Computed values

| formula | symmetry | system | method | calculated bandgap [eV] |
|---|---|---|---|---|
| CsBr | - | (10-10) film, about 13 Å thick, with K for the outermost Cs | HSEsol | 5.04 |
| YHBrI | R3m | - | HSEsol | 4.01 |